crystal & symmetry & functional & result \\
\hline
SrCu3O4 & Cmmm & r2SCAN+U & share of the positive part of the expansion at 300 K that modes with a negative Grüneisen parameter cancel, by r2SCAN+U 1 %; mean linear thermal expansion at 300 K in the full quasi-harmonic approximation by r2SCAN+U 12.6 10⁻⁶/K; thermoelastic relaxation strength at 300 K by r2SCAN+U 10.48 parts per thousand \\
monoclinic CuMnO₂ & - & r2SCAN+U & share of the positive part of the expansion at 300 K that modes with a negative Grüneisen parameter cancel, by r2SCAN+U 0.00 %; mean linear thermal expansion at 300 K in the full quasi-harmonic approximation by r2SCAN+U 7.6 10⁻⁶/K; product of Young's modulus and the square of r2SCAN+U's mean linear expansion at 300 K 6.39 J/(m³ K²) \\
Cu₇Mn₁₁O₂₄ & P1, #1 & r2SCAN+U & share of the positive part of the expansion at 300 K that modes with a negative Grüneisen parameter cancel, by r2SCAN+U 0.00 %; mean linear thermal expansion at 300 K in the full quasi-harmonic approximation by r2SCAN+U 8.7 10⁻⁶/K; product of Young's modulus and the square of r2SCAN+U's mean linear expansion at 300 K 11.1 J/(m³ K²) \\
Ba₃NiTa₂O₉ & P3̄m1, #164 & r2SCAN+U & share of the positive part of the expansion at 300 K that modes with a negative Grüneisen parameter cancel, by r2SCAN+U 0.00 %; mean linear thermal expansion at 300 K in the full quasi-harmonic approximation by r2SCAN+U 9.7 10⁻⁶/K \\